Computed values

We ran RPBE//rev-vdW-DF2 on the reaction MoO2F2(g) + CH3OH(g) → Mo(s) + CO2(g) + H2O(g) + 2 HF(g) (remark: this method missed its lab check, putting depositions too far uphill) and found that its electronic reaction energy is 1.45 eV, its reaction free energy with each gas at 1 bar (200 °C) is 0.24 eV, its reaction free energy with each gas at 1 bar (300 °C) is 0.00 eV and its reaction free energy with each gas at 1 bar (400 °C) is -0.24 eV.
When the reaction RuOF4(g) + SiH(CH3)3(g) → Ru(s) + SiF4(g) + CO(g) + 2 H2(g) + 2 CH3(g) is calculated with RPBE//rev-vdW-DF2 (remark: this method missed its lab check, putting depositions too far uphill), the electronic reaction energy is -2.74 eV, the reaction free energy with each gas at 1 bar (200 °C) is -5.76 eV, the reaction free energy with each gas at 1 bar (300 °C) is -6.28 eV and the reaction free energy with each gas at 1 bar (400 °C) is -6.81 eV.